{"compound": "Ra3GeO5", "space_group": "#140", "system": "treated as non-magnetic", "method": "r²SCAN", "volume [Å³/atom]": 18.8}